Simulation summary

Q: What does GGA-PBEsol give for Ni5Cu3Au [Imm2]?
A: The mean Au–neighbor distance (12 nearest neighbors) is 2.578 Å.

Q: What does PET-OMat-S (machine-learned potential) give for a neutral indium-on-lanthanum antisite (In(La)) in La2IrIn8 [#123] (33-atom cell, from the pure elements)?
A: The ΔEf is 2.68 eV.

Task: estimate the GGA-PBEsol result for nickel-site palladium (Pd(Ni)) in RhCo3Ni2Al6 [#69] (1 in 4) (remark: doubtful).
Answer: spin polarization near EF -0.56 % and net magnetic moment of the simulation cell (spin only) 1.875 Bohr magnetons

Task: estimate the GGA-PBEsol result for In3Se2S2 (010) [#12] (5.8 Å film).
Answer: calculated bandgap energy 0.00 eV

Q: What does r2SCAN meta-GGA give for germanium-site vanadium in Hf3Ge2 [#127] (1 in 12)?
A: The substitution energy E_sub is 2.68 eV.

Q: What does HISS give for ordered In0.6Ga0.4As0.4Sb0.6 (100) [#119] (8.7 Å film)?
A: The calculated minimum vertical band gap is 1.095 eV.

Task: estimate the DFT-LDA result for the (100) surface of SrIn8 [I4/mmm] (4.9 Å film) (remark: doubtful).
Answer: D(E) averaged from about 0.2 eV below to about 0.2 eV above EF 0.881 states/eV per atom

Q: What does PET-OMat-S (machine-learned potential) give for a neutral aluminum vacancy defect (Vac(Al)) (site 3 of 3) in Ga3Al3P4Sb2 [#8] (36-atom cell, from the pure elements)?
A: The ΔEf is 2.49 eV.